Computed values

When YCoSi3 (Cmmm) is calculated with r²SCAN, the colour CIELAB (L*) is 71, the colour CIELAB (a*) is 1, the colour CIELAB (b*) is -3 and the colour CIELAB (C*) is 3.
We ran r2SCAN+rVV10 shifted to the HSE06 gap on tetragonal MgCdZn2Te4 (I-42m) and found that its computed onset above band gap is 0.05 eV, its onset of direct absorption at 10 per μm is 3.31 eV, its direct absorption at 589 nm is 0.00 per μm and its efficiency of an ideal solar cell 0.5 μm thick by direct absorption is 15.9 %.
When BaCu2Ag (R-3m) is calculated with r²SCAN, the quadrupole coupling size (Cu) is 34.5 MHz, the highest NQR line (Cu) is 17.3 MHz, the field gradient Vzz (Ag) is 12.5 ×10²¹ V/m² and the field gradient's asymmetry (Ag) is 0.00.
We ran r2SCAN+U on monoclinic Cs2Np2(PO4)F7 (P2_1/c) and found that its nearest neighbours (P–O) is 1.54 Å, its nearest neighbours (Np–F) is 2.16 Å and its nearest neighbours (Cs–F) is 2.84 Å.
We ran r2SCAN+rVV10 on monoclinic CsTl2BrF2 (P2_1/m) and found that its nearest neighbours (Tl–F) is 2.39 Å, its nearest neighbours (Cs–F) is 2.91 Å and its nearest neighbours (Tl–Br) is 3.11 Å.
We ran r2SCAN+rVV10 on NiCo3Te8 (C2/m) and found that its nearest neighbours (Co–Te) is 2.53 Å and its nearest neighbours (Ni–Te) is 2.56 Å.
When monoclinic Na3Ca2USe6 (C2/m) is calculated with r2SCAN+rVV10 shifted to the HSE06 gap, the refractive index at 589 nm (nearly perpendicular to the ab plane) is 2.43, the refractive index at 589 nm (at 7° from b) is 2.54 and the refractive index at 589 nm (at 7° from a) is 2.55.
We ran r²SCAN on Sr2PtGaN (P21/m) (remark: metallic, and in good metals electrons carry most of the heat) and found that its bulk over shear modulus is 3.00, its longitudinal sound speed is 3.33 km/s, its transverse sound speed is 1.60 km/s, its mean sound speed is 1.80 km/s, its Debye temperature is 189 K and its minimum lattice thermal conductivity is 0.45 W/(m K).
When tetragonal K2CaCeF8 (I-4m2) is calculated with r2SCAN shifted to the HSE06 gap, the onset of direct absorption at 1 per μm is 4.78 eV, the computed onset above band gap is 0.13 eV, the onset of direct absorption at 10 per μm is 4.91 eV, the direct absorption at 589 nm is 0.00 per μm and the efficiency of an ideal solar cell 0.5 μm thick by direct absorption is 0.0 %.
We ran r²SCAN on orthorhombic ordered Sr0.5Ca0.5Ag5 (Pmmm) and found that its volume is 21.2 Å³/atom.
We ran r²SCAN on rhombohedral Mg2Cu3Ge (R-3m) and found that its width of hyperbolic range is 0.00 eV and its mean interband ε2 from 800 to 2500 nm is 45.
We ran r²SCAN on monoclinic Ca3Ni4Al2 (C2/m) and found that its volume is 18.8 Å³/atom.
We ran r²SCAN on cubic Mg3Ag2Al (Fd-3m) and found that its permittivity at 633 nm (ε1) is -28 and its permittivity at 633 nm (ε2) is 25.
We ran r²SCAN on orthorhombic RuCuGa2 (Cmme) and found that its permittivity at 633 nm (ε1) is 11 and its permittivity at 633 nm (ε2) is 15.
When hexagonal Fr3Al2H9 (P6_3/mmc) is calculated with r²SCAN, the electron mass (in the ab plane) is 0.51 m_e and the electron mass (along c) is 0.44 m_e.
We ran r2SCAN+U on tetragonal CaNi2O4 (I4_1/amd) and found that its formation energy is -1.58 eV/atom.